* HfIrCuSn (F-43m, #216): r2SCAN ΔH$_f$ -0.5 eV per atom